Calculated properties

According to LDA, Ni_{Cu} in V₂CuAl [P4/mmm, no. 123] (1 in 8) (remark: doubtful: it includes the strain energy of another functional's geometry) has an energy of substitution of -0.49 eV.
At the GGA-PBEsol level, Zn substituting for Pt in Sc4RhPt2Pd [R-3m] (1 in 8) shows an energy of substitution of 1.69 eV.
According to LDA, P_{O} (site 2 of 3) in germanium dioxide (GeO₂) [Ama2, no. 40] (1 in 24) (remark: doubtful: it includes the strain energy of another functional's geometry) has an energy of substitution of 4.56 eV.
At the MACE-MPA-0 (machine-learned potential) level, Nb_{In} in wurtzite indium nitride [P6₃mc, no. 186] (1 in 18) shows an energy of substitution of -0.85 eV.
At the PET-MAD-S 1.6 (machine-learned potential) level, Zr_{Nb} in niobium monosulfide (NbS) [P3m1, no. 156] (1 in 18) shows an energy of substitution of -1.64 eV.
At the r²SCAN level, Pb substituting for In (site 2 of 2) in YSc3In2N6 [Pm] (1 in 4) shows an energy of substitution of 2.94 eV.
According to HSE06, Bi substituting for Te (site 3 of 4) in TaMo3S4Te4 [Pm] (1 in 8) (remark: doubtful: it includes the strain energy of another functional's geometry) has an energy of substitution of 1.11 eV.
At the MACE-MPA-0 (machine-learned potential) level, Cu substituting for Ag (next to 9 Ag and 5 Sc) in Sc2Ag3 [I4/mmm] (1 in 15) shows an energy of substitution of 0.22 eV.
At the GGA-PBEsol level, Sc_{Y} in CaYRh₄Ge₄ [P4/mmm, no. 123] (1 in 4) shows an energy of substitution of 0.74 eV.
According to PET-MAD-S 1.6 (machine-learned potential), Nb_{V} in tetragonal VIr (1 in 16) has an energy of substitution of 0.03 eV.
According to PET-MAD-S 1.6 (machine-learned potential), Cd_{In} in D022 Pd₃In (1 in 8) has an energy of substitution of 0.73 eV.
According to N12, Ga substituting for Al in YPd5Al2 [Fmmm] (1 in 8) (remark: doubtful: it includes the strain energy of another functional's geometry) has an energy of substitution of 0.36 eV.
According to GGA-PBEsol, Si_{Al} (next to 2 Al, 4 B and 8 Fe) in Fe₄Al₃B₂ [P4/mmm, no. 123] (1 in 12) has an energy of substitution of -0.06 eV.
At the PET-OMAD-S+D3(BJ) (machine-learned potential) level, Sn_{In} (site 3 of 3) in ordered In₀.₅Al₀.₅Sb [Pm, no. 6] (1 in 12) shows an energy of substitution of 0.13 eV.
At the r2SCAN+D4 level, Li_{Hg} (site 3 of 3) in Cd₂Hg₃Zn₂Te₇ [P1, no. 1] (1 in 6) (remark: doubtful: it includes the strain energy of another functional's geometry) shows an energy of substitution of -0.94 eV.
At the r²SCAN level, Bi_{Zn} (site 2 of 2) in cation-ordered wurtzite Zn₃WN₄ (1 in 12) shows an energy of substitution of 4.07 eV.
At the SevenNet-l3i5 (machine-learned potential) level, F substituting for S (site 1 of 4) in Bi3InS6 [Cmc21] (1 in 24) shows an energy of substitution of -2.43 eV.
At the PET-OMat-S (machine-learned potential) level, Al_{Ge} (site 1 of 13) in ordered Sn₀.₅Ge₆.₅C [Cm, no. 8] (1 in 39) shows an energy of substitution of 0.19 eV.
According to SevenNet-0 (machine-learned potential), Cl_{O} (site 1 of 2) in Na₅NpO₆ [C2/m, no. 12] (1 in 18) has an energy of substitution of 0.30 eV.
At the GGA-PBEsol level, Sb_{Sn} in Cu3Au-type Pt₃Sn (1 in 8) shows an energy of substitution of 0.99 eV.
According to GGA-PBEsol, Zn substituting for Pd in ZrRhPdAu [Pmmm] (1 in 8) has an energy of substitution of 1.79 eV.
At the PET-OMat-S (machine-learned potential) level, Bi_{Ga} in L12 Fe₃Ga (1 in 8) shows an energy of substitution of 2.46 eV.
According to HSE06, B substituting for N in Ti4SnSiN2 [P-6m2] (1 in 8) has an energy of substitution of 1.75 eV.
At the r²SCAN level, Pd_{Al} (next to 5 Al and 6 Cu) in η2-AlCu (1 in 15) shows an energy of substitution of -0.42 eV.
According to PET-OMat-S (machine-learned potential), Rh_{Ir} in Rb₃IrO₄ [I4/mmm, no. 139] (1 in 4) has an energy of substitution of 1.00 eV.
According to r2SCAN+SOC, Bi_{Pb} in La₅Pb₃S [P6₃/mcm, no. 193] (1 in 12) (remark: doubtful: it includes the strain energy of another functional's geometry) has an energy of substitution of -0.52 eV.
At the r²SCAN level, Sn_{Sb} (8-fold site) in CaZn₂Sb₂ [Amm2, no. 38] (1 in 12) shows an energy of substitution of 0.86 eV.
At the PET-MAD-S 1.6 (machine-learned potential) level, Cd_{Zn} (site 2 of 3) in Ca₂Zn₄Ga₃Al [P4̄m2, no. 115] (1 in 16) shows an energy of substitution of 0.27 eV.
At the r²SCAN level, Ag_{Pt} (site 1 of 2) in YRh₂Pt [C2/m, no. 12] (1 in 9) shows an energy of substitution of 1.75 eV.
According to MACE-MPA-0 (machine-learned potential), Sn_{Al} in MnIr₃Al₂ [P4/mmm, no. 123] (1 in 8) has an energy of substitution of 2.47 eV.
At the r²SCAN level, Al_{In} in Mg₆In₂N [P4/mmm, no. 123] (1 in 8) shows an energy of substitution of 0.52 eV.
According to r2SCAN+D3(BJ)-ATM, In_{Nb} in ilmenite-type lithium niobate (1 in 8) has an energy of substitution of 9.30 eV.